First-principles data

compound, space group, case, method, surface energy relative to the bulk and H2 molecules [J/m²]
zinc-blende SiGe, F-43m, "(110) surface, 11.8 Å film, hydrogen-capped", WC, 0.279
4H-Ge(0001) slab, -, "13.3 Å film, hydrogen-capped", DFT (PBEsol), 0.194
open-framework Si (Si24), -, "(0 0 1) slab, 12.7 Å film, hydrogen-capped", MACE-MPA-0 (machine-learned potential), 0.090
beta-SiC(1 1 0) slab, -, "4.6 Å film, hydrogen-capped", DFT-LDA, -0.176